Calculated properties

formula & symmetry & system & theory & remark & average phonon-defect scattering rate at 2 THz due to the mass difference only [ns⁻¹] & average phonon-defect scattering rate at 3 THz due to the mass difference only [ns⁻¹] & average phonon-defect scattering rate at 4 THz due to the mass difference only [ns⁻¹] & average phonon-defect scattering rate at 6 THz due to the mass difference only [ns⁻¹] & average phonon-defect scattering rate at 8 THz due to the mass difference only [ns⁻¹] & average phonon-defect scattering rate at 12 THz due to the mass difference only [ns⁻¹] \\
\hline
4H-SiC & P6$_{3}$mc & Te-on-C substitution, 4H polytype, quasi-cubic (k) C site, neutral, 1e20 defects/cm³ & PBEsol (partly with r²SCAN force constants) + T-matrix and Boltzmann transport & the same calculation in r2SCAN missed its lab check; from a small supercell, whose images affect the defect strongly & 1.9 & 18 & 170 & 200 & 67 & 81 \\